{"compound": "P6_3mc ZnO with a substitutional Ti_Zn concentration of 5.9×10²⁰ cm⁻³ (1.39% of Zn sites)", "system": "periodically doped with neutral impurities, r2SCAN cell parameters from before doping, excluding SOC", "method": "TASK on r2SCAN geometries", "remark": "not checked against measurements", "centroid of the lowest Ti d-derived conduction-band level above the VBM [eV]": 3.29, "bottom edge of the lowest conduction-band Ti d level, measured from the VBM [eV]": 3.24, "E_top of the lowest Ti d level in the CB above Ev [eV]": 3.32, "filling fraction of the lowest-lying Ti d state in the conduction band [%]": 7, "Ti-projected weight of the lowest Ti d state in the conduction band [%]": 71}